First-principles data

- A15 Nb$_{3}$Sb, ε$_{biax}$ = -1.2% in the (110) plane: HSE06 density of states within about 0.2 eV of the Fermi energy 0.292 states/eV per atom, E$_{strain}$ 5.666 meV/atom, direction-averaged in-plane stress σ$_{ip}$ (positive for tension) -4.243 GPa